With ωB97M-V//r2SCAN+rVV10, we obtain for the reaction O-H* + Hf(NMe2)4 → O-Hf(NMe2)3* + HNMe2 (Hf(NMe2)4 = tetrakis(dimethylamido)hafnium) at a full inhibitor layer of ethanethiol (bound by EtSH + OH* → C2H5S* + H2O; 3.3 per nm²), less one molecule per cell, on amorphous HfO₂ with 6.7 OH per 100 Å² of surface (surface cell area 1.19 nm²) (remark: not checked against measurements; one patch of a glass that a learned potential made; the separated products may be too high) a reaction energy (from the separated reactants to the separated products) of -1.52 eV.
Calculations on Be on Al's site at the intrinsic stacking fault on (111) in AlSb (space group F-43m) (charge -1) with PBEsol on rescaled r2SCAN geometries (VASP) (remark: not checked against measurements; uncertain by about 0.005 eV from the potential step across the fault) yield a segregation energy (on the site nearest the fault plane, negative if bound, from the side of the polar fault on which the guest's energy is lower) of 0.035 eV and a segregation energy (on the lowest site near the fault, negative if bound, from the side of the polar fault on which the guest's energy is lower) of 0.015 eV.
Calculations on rutile TiO2 ((111) film at -2% biaxial strain, space group Cm, the ideal rutile cell's axes a ≤ b) with PBEsol (remark: the same calculation in r2SCAN+rVV10 missed its lab check; functionals disagree on whether it's polar; the cell is polar, so this may be a frozen ferroelectric's response; its symmetry isn't settled; r2SCAN+rVV10 missed a lab check of how strain shifts anatase's soft mode; undoped rutile TiO2 comes out much too soft) yield a soft-mode frequency along a of 61 cm-1, a soft-mode frequency along b of 61 cm-1, a soft-mode frequency along c of 61 cm-1, a soft-mode share of the ionic permittivity along a of 0.50, a soft-mode share of the ionic permittivity along b of 0.50 and a soft-mode share of the ionic permittivity along c of 0.54.
With harmonic transition-state theory on rev-vdW-DF2, we obtain for the step in which adsorbed Al(CH₃)₂ and adsorbed TiBr₄ react to give adsorbed Al(CH₃)₂Br and adsorbed TiBr₃ on Al-terminated Al₃Ti(110) (remark: this method missed its lab check on barriers; an adsorbate has partly split; the program warned about an electronic state; further bonds break past the saddle) a log10 of the backward rate constant in s⁻¹ (300 °C, per site at unit coverages) of 10.8.